Computed values

Formula & Space group & System & Functional & r²SCAN+U emission energy E$_{em}$ of Mn²⁺ [eV] \\
\hline
ordered Sr$_{0.8}$Ca$_{0.2}$O & I4/m & - & r2SCAN+U, scaled to measurement & 1.97 \\
CdCl2 & R-3m & - & r2SCAN+U, scaled to measurement & 1.88 \\
corundum-type Mg$_{4}$Ta$_{2}$O$_{9}$ & - & ion: Mn2+ & r2SCAN+U, scaled to measurement & 1.681 \\
calcium orthostannate (Ca$_{2}$SnO$_{4}$) & Pbca & - & r2SCAN+U, scaled to measurement & 2.09 \\
Ca$_{3}$GeSi$_{2}$O$_{9}$ & P$\bar{1}$ & - & r2SCAN+U, scaled to measurement & 1.98 \\
Ag$_{2}$Cd$_{3}$Cl$_{8}$ & R$\bar{3}$m & - & r2SCAN+U, scaled to measurement & 1.84 \\
Ca$_{11}$Al$_{14}$O$_{32}$ & C2 & - & r2SCAN+U, scaled to measurement & 2.08 \\
magnesium zirconate (MgZrO$_{3}$) & R32 & - & r2SCAN+U, scaled to measurement & 1.79 \\
Ca$_{2}$ZrO$_{4}$ & Pbca & - & r2SCAN+U, scaled to measurement & 2.02 \\
ZnAl2S4 & Fd-3m & - & r2SCAN+U, scaled to measurement & 2.14 \\
Mg(ClO$_{3}$)$_{2}$·2H$_{2}$O & P2$_{1}$/c & - & r2SCAN+U, scaled to measurement & 1.73 \\
magnesium oxide (MgO) & - & - & r2SCAN+U, scaled to measurement & 1.66 \\